DFT results

r2SCAN+SOC gives HfAgGa (Amm2, orthorhombic) a formation energy of -0.26 eV/atom.
Experiment gives MoSi2 (I4/mmm) a formation enthalpy of -130 kJ/mol. LDA gives MoSi$_{2}$ (P4/mmm, tetragonal) a formation energy of -0.14 eV/atom.